Task: estimate the r²SCAN result for NiVGe (P-6m2, #187) (+3% shear, axes [0001] and [1-100]).
Answer: reflectance at 589 nm 47.47 %, refractive index at 589 nm 3.559, extinction coefficient at 589 nm 2.513, refractive index at 193 nm 1.880 and extinction coefficient at 193 nm 2.154

Q: What does PBEsol give for ordered PbSe0.8Te0.2 (R3m, #160)?
A: The mean electron effective mass is 0.57 m_e.

Task: estimate the r²SCAN result for Ga3B3As4Sb2 (P3m1, #156) (under biaxial strain of -3.6% in the (0001) plane, other dimensions fixed).
Answer: mean distance to the nearest neighbour 2.234 Å and longest distance from Sb to its first shell of neighbours 2.498 Å

Task: estimate the DD-RSH-CAM result for SnCaCl4 (C2/m, #12).
Answer: calculated smallest direct gap 5.000 eV

Task: estimate the HISS result for MAX-phase InZr2N (+0.8% equibiaxial strain in (0001)).
Answer: volume 17.4 Å³/atom

Q: What does SevenNet-0 (machine-learned potential) give for Ni2FeB (Pnma, #62) (+0.5% equibiaxial strain in (001))?
A: The energy relative to the unstrained cell is 0.336 meV/atom and the mean in-plane stress, positive in tension is 1.105 GPa.

Q: What does rev-vdW-DF2 give for VB2F8 (C2/m, #12) (remark: doubtful: the cells may be in different spin or electronic states, so their differences needn't come from the stated change)?
A: The calculated band gap is 1.63 eV.

Q: What does r²SCAN give for SrPb2Te3 (P-3m1)?
A: The mean electron effective mass is 0.20 m_e.